Calculated properties

Q: What does HISS give for near-interface W_In plus H in an a-HfO₂/a-In₃GaZn₂O₈ stack (1.3 Å into the a-In₃GaZn₂O₈ from interface 1) (remark: one site in one model; one charge is only metastable; the glass itself may hold the carrier; includes a wider rearrangement of the stack; its depth differs with its charge; the same calculation in HSE06 missed its lab check)?
A: The Fermi level above the amorphous In₃GaZn₂O₈ VBM at which charge states +3 and +2 have equal formation energy is 3.87 eV and the Fermi level above the amorphous In₃GaZn₂O₈ VBM at which charge states +3 and +1 have equal formation energy is 3.24 eV.

Q: What does r2SCAN meta-GGA give for near-interfacial V_O in an amorphous Al₂O₃/In₃GaZn₂O₈ bilayer, both layers amorphous (layer: amorphous Al₂O₃, distance from interface 2: 3.2 Å, bonded atoms: 3 Al) (remark: one site in one model; one charge is only metastable; the same calculation in HSE06 missed its lab check)?
A: The Fermi level above the amorphous In₃GaZn₂O₈ VBM at which charge states +1 and 0 have equal formation energy is 2.00 eV.